Simulation summary

r²SCAN predicts that GaCd₂AgSeS₃ (#8) has an electron effective mass of 0.15 m_e.
PET-OMAD-S (machine-learned potential) predicts that TiHf₅S₆ (#189) (+2% biaxial strain in the (0001) plane) (remark: without LO-TO splitting) has a highest phonon wavenumber at q = 0 (without LO–TO splitting) of 359 1/cm.
BEEF-vdW gives AuMo (#11) (remark: doubtful) a N(E) within ~0.2 eV of E_F of 0.588 states/eV per atom.
When BeO (P63mc) is measured, the band gap is 10.59 eV (ground-state structure, not zinc-blende). PBE0 predicts that bromellite (BeO) has a calculated band gap of 10.28 eV.
PET-OMat-S (machine-learned potential) predicts that MnCa₂O₃ (#71) has a lowest zone-centre optic mode frequency (negative when imaginary) of 103.9 1/cm.
r2SCAN+rVV10 predicts that GaAsSiTe (#156) (on the lattice of GaAsSiSe) (remark: doubtful: the gap is so narrow that the bands may be crossed or inverted) has a calculated direct band gap of 1.290 eV.
r²SCAN gives GaVTa (#74) a maximum distance from V to its first-shell neighbors of 2.532 Å.
PBEsol+DMFT predicts that MnCdCl2 (C2/m) has a maximum dynamically screened moment of a d shell in the paramagnetic state of 4.850 Bohr magnetons and a largest instantaneous d-electron local moment of 4.865 Bohr magnetons.
HSE06 gives Ga₄SrS₇ (#15) an average distance d_avg from Ga to the 4 nearest atoms of 2.284 Å.
r2SCAN+SOC predicts that RuW₂NbC₄ (#35) has a N(E) within ~0.2 eV of E_F of 0.253 states/eV per atom.
PET-OMAD-S (machine-learned potential) gives Pd₅YSi (#123) (remark: without LO-TO splitting) a highest phonon wavenumber at q = 0 (without LO–TO splitting) of 338 1/cm.
As measured, unstrained SnZnCu2S4 (I-4) has a = 5.434, c = 10.856 Å (single crystal, stoichiometric). As measured, unstrained SnZnCu2S4 (kesterite, I-4) has a density of 4.547 g/cm³ (powder, X-ray density, X-ray diffraction). HSE06 predicts that kesterite SnZnCu₂S₄ (+2% uniaxial strain along [001]) has a length of lattice vector a of 5.412 Å, a length of lattice vector c of 11.09 Å, a crystal density of 4.492 g/cm3, an average nearest-neighbour interatomic distance of 2.349 Å, a shortest Cu–neighbor distance in the first coordination shell of 2.335 Å and a maximum distance from Cu to its first-shell neighbors of 2.339 Å.
SG4 predicts that ZnBeS₂ (#31) has a static dielectric constant κ of 8.3.
PBEsol predicts that Mg₄PbTeS₂Se₂ (#8) has an aggregate compressional wave velocity V_P of 4.459 km/s, an aggregate shear-wave velocity V_S of 2.546 km/s and a Debye temperature Θ_D from the average sound velocity of 300.0 K.
rVV10 gives Ga₂CrTe₄ (#164) a lowest zone-centre optic mode frequency (negative when imaginary) of 24.20 1/cm.
r2SCAN0 gives SrGaScS4 (P4/nbm) a calculated band gap of 4.75 eV.